Calculated properties

[DFT (r2SCAN)] a-InGaZnO (In:Ga:Zn = 2:2:1), O atom (of a hydroxyl; neighbours Ga at 1.91 Å (which has 5 O), Zn at 2.08 Å (5 O); H at 0.971 Å; 0.97 Å from the defect) at interstitial H (charge +1; as a hydroxyl; nearest metals Ga at 2.4 Å, Zn at 2.5 Å, Ga at 2.5 Å, Ga at 2.8 Å and In at 2.9 Å) (remark: not checked against measurements; a learned potential made the glass; includes a lasting rearrangement of the glass; without the cell's charged background, about 0.2 eV higher per unit of positive charge; with the core hole its sign may differ): initial-state contribution to the O 1s binding energy shift from the average over O atoms in the defect-free film = 0.23 eV, initial-state O 1s core-level binding energy shift relative to the same atom in the defect-free structure = 0.62 eV
[DFT (r2SCAN)] amorphous indium-gallium oxide (1:1 In:Ga), O atom (bonded to 3 In and 1 Ga; 3.94 Å from the defect) at interstitial H (charge -1; as H on metal; nearest metals In at 1.8 Å, Ga at 2.1 Å, In at 2.3 Å, Ga at 3.3 Å and In at 3.4 Å) (remark: not checked against measurements; a learned potential made the glass; usually not the lowest form at this charge; without the cell's charged background, about 0.2 eV higher per unit of positive charge; with the core hole its sign may differ): initial-state contribution to the O 1s binding energy shift from the average over O atoms in the defect-free film = 0.17 eV, initial-state O 1s core-level binding energy shift relative to the same atom in the defect-free structure = -0.15 eV
[DFT (r2SCAN)] amorphous In-Zn oxide (In:Zn = 1:3), O atom (bonded to 2 In and 2 Zn; 3.68 Å from the defect) at an O vacancy holding one H (charge -1; as H on metal; the missing O was bonded to 1 In and 3 Zn; nearest metals Zn at 1.5 Å, Zn at 2.0 Å, Zn at 2.1 Å, In at 2.1 Å and In at 3.5 Å) (remark: not checked against measurements; a learned potential made the glass; it may ionize in a larger cell; metals trap two of the electrons, and in HSE06 such forms are almost never as stable as charge +1; without the cell's charged background, about 0.2 eV higher per unit of positive charge; with the core hole its sign may differ): initial-state contribution to the O 1s binding energy shift from the average over O atoms in the defect-free film = -0.18 eV, initial-state O 1s core-level binding energy shift relative to the same atom in the defect-free structure = -0.26 eV
[DFT (r2SCAN)] amorphous gallium-zinc oxide (1:2 Ga:Zn), O atom (bonded to 1 Ga and 2 Zn; to 2 Ga and 2 Zn without the defect; 2.99 Å from the defect) at interstitial H (charge -1; as H on metal; nearest metals Zn at 1.6 Å, Zn at 1.6 Å, Zn at 2.6 Å, Zn at 2.8 Å and Zn at 3.5 Å) (remark: not checked against measurements; a learned potential made the glass; usually not the lowest form at this charge; includes a lasting rearrangement of the glass; without the cell's charged background, about 0.2 eV higher per unit of positive charge; with the core hole its sign may differ): initial-state contribution to the O 1s binding energy shift from the average over O atoms in the defect-free film = -0.24 eV, initial-state O 1s core-level binding energy shift relative to the same atom in the defect-free structure = -0.44 eV
[DFT (r2SCAN)] a-InGaZnO (In:Ga:Zn = 3:1:2), O atom (bonded to 2 In and 2 Zn; 3.42 Å from the defect) at an O vacancy holding one H (charge +1; as H on metal; the missing O was bonded to 4 In; nearest metals In at 2.0 Å, In at 2.3 Å, In at 2.4 Å, In at 2.4 Å and In at 3.4 Å) (remark: not checked against measurements; a learned potential made the glass; the structure isn't a minimum in HSE06; includes a lasting rearrangement of the glass; without the cell's charged background, about 0.2 eV higher per unit of positive charge; with the core hole its sign may differ): initial-state contribution to the O 1s binding energy shift from the average over O atoms in the defect-free film = 0.34 eV, initial-state O 1s core-level binding energy shift relative to the same atom in the defect-free structure = 0.13 eV
[DFT (r2SCAN)] a-InGaZnO4 at a low density of 5.24 g/cm³, O atom (bonded to 1 In and 2 Ga; 2.93 Å from the defect) at an O vacancy holding one H (charge +1; as H on metal; the missing O was bonded to 2 In and 1 Ga; nearest metals Ga at 1.8 Å, In at 2.3 Å, In at 2.4 Å, Ga at 3.3 Å and In at 3.4 Å) (remark: not checked against measurements; a learned potential made the glass; without the cell's charged background, about 0.2 eV higher per unit of positive charge; with the core hole its sign may differ): initial-state contribution to the O 1s binding energy shift from the average over O atoms in the defect-free film = -0.02 eV, initial-state O 1s core-level binding energy shift relative to the same atom in the defect-free structure = -0.42 eV
[DFT (r2SCAN)] amorphous In-Ga-Zn oxide (In:Ga:Zn = 3:2:1), O atom (bonded to 2 In and 1 Ga; 3.56 Å from the defect) at interstitial H (charge +1; as a hydroxyl; nearest metals In at 2.6 Å, Ga at 2.6 Å, In at 2.8 Å, In at 3.1 Å and In at 3.1 Å) (remark: not checked against measurements; a learned potential made the glass; includes a lasting rearrangement of the glass; without the cell's charged background, about 0.2 eV higher per unit of positive charge; with the core hole its sign may differ): initial-state contribution to the O 1s binding energy shift from the average over O atoms in the defect-free film = 0.11 eV, initial-state O 1s core-level binding energy shift relative to the same atom in the defect-free structure = -0.02 eV
[DFT (r2SCAN)] a-InGaZnO (In:Ga:Zn = 1:3:6), O atom (bonded to 1 In, 1 Ga and 1 Zn; 1.69 Å from the defect) at interstitial H (charge -1; as a hydroxyl; nearest metals Ga at 2.3 Å, Zn at 2.4 Å, Zn at 2.7 Å, Zn at 2.8 Å and In at 3.0 Å) (remark: not checked against measurements; a learned potential made the glass; metals trap two of the electrons, and in HSE06 such forms are almost never as stable as charge +1; without the cell's charged background, about 0.2 eV higher per unit of positive charge; with the core hole its sign may differ): initial-state contribution to the O 1s binding energy shift from the average over O atoms in the defect-free film = 0.21 eV, initial-state O 1s core-level binding energy shift relative to the same atom in the defect-free structure = 0.40 eV
[DFT (r2SCAN)] amorphous indium-gallium oxide (1:5 In:Ga), O atom (bonded to 1 In and 2 Ga; 3.04 Å from the defect) at an O vacancy (charge +2; the missing O was bonded to 3 Ga; nearest metals Ga at 2.1 Å, Ga at 2.6 Å, Ga at 2.7 Å, Ga at 3.1 Å and Ga at 3.4 Å) (remark: not checked against measurements; a learned potential made the glass; includes a lasting rearrangement of the glass; without the cell's charged background, about 0.2 eV higher per unit of positive charge; with the core hole its sign may differ): initial-state contribution to the O 1s binding energy shift from the average over O atoms in the defect-free film = -0.39 eV, initial-state O 1s core-level binding energy shift relative to the same atom in the defect-free structure = -0.14 eV
[DFT (r2SCAN)] a-InGaZnO (In:Ga:Zn = 3:1:1), O atom (bonded to 2 In, 1 Ga and 1 Zn; 3.15 Å from the defect) at interstitial H (charge +1; as a hydroxyl; nearest metals In at 2.4 Å, In at 2.8 Å, Zn at 2.8 Å, In at 2.8 Å and In at 2.9 Å) (remark: not checked against measurements; a learned potential made the glass; without the cell's charged background, about 0.2 eV higher per unit of positive charge; with the core hole its sign may differ): initial-state contribution to the O 1s binding energy shift from the average over O atoms in the defect-free film = 0.17 eV, initial-state O 1s core-level binding energy shift relative to the same atom in the defect-free structure = -0.01 eV
[DFT (r2SCAN)] glassy Ga2O3, O atom (bonded to 3 Ga; 3.95 Å from the defect) at interstitial H (charge -1; as a hydroxyl; nearest metals Ga at 2.4 Å, Ga at 2.7 Å, Ga at 3.6 Å, Ga at 3.7 Å and Ga at 3.7 Å) (remark: not checked against measurements; a learned potential made the glass; metals trap two of the electrons, and in HSE06 such forms are almost never as stable as charge +1; without the cell's charged background, about 0.2 eV higher per unit of positive charge; with the core hole its sign may differ): initial-state contribution to the O 1s binding energy shift from the average over O atoms in the defect-free film = 0.60 eV, initial-state O 1s core-level binding energy shift relative to the same atom in the defect-free structure = 0.01 eV
[DFT (r2SCAN)] a-InGaZnO (In:Ga:Zn = 4:1:1), O atom (bonded to 2 In and 2 Ga; 3.63 Å from the defect) at interstitial H (charge +1; as a hydroxyl; nearest metals Zn at 2.2 Å, Zn at 2.3 Å, In at 2.7 Å, In at 2.7 Å and In at 2.8 Å) (remark: not checked against measurements; a learned potential made the glass; includes a lasting rearrangement of the glass; without the cell's charged background, about 0.2 eV higher per unit of positive charge; with the core hole its sign may differ): initial-state contribution to the O 1s binding energy shift from the average over O atoms in the defect-free film = 0.40 eV, initial-state O 1s core-level binding energy shift relative to the same atom in the defect-free structure = 0.05 eV